DFT results

[ωB97M-V//PBE0-D3(BJ)] the gas-phase reaction Zr(NMe2)3(OEt) → Zr(NMe2)3 + OEt (remark: not checked against measurements): ΔH_diss(298 K) of the bond = 481.6 kJ/mol, Gibbs energy change on reaction at 298 K and 1 bar = 432 kJ/mol, Gibbs energy change on reaction at 500 K and 1 bar = 394 kJ/mol, Gibbs energy change on reaction at 700 K and 1 bar = 357 kJ/mol
[CCSD(T)//PBE0-D3(BJ)] the gas-phase reaction Ge(OiPr)2 → Ge(OiPr) + OiPr (remark: not checked against measurements): ΔH_diss(298 K) of the bond = 398.2 kJ/mol
[PBE0-D3(BJ)] the gas-phase reaction SiH2Me2 → SiH2Me + Me: ΔH_diss(298 K) of the bond = 364.2 kJ/mol, reaction entropy at 298 K and 1 bar = 166 J/(mol K)
[PBE0-D3(BJ)] gas-phase reaction ScCp2H → ScCp2 + H (remark: not checked against measurements): ΔH_diss(298 K) of the bond = 270.0 kJ/mol, reaction entropy at 298 K and 1 bar = 122 J/(mol K)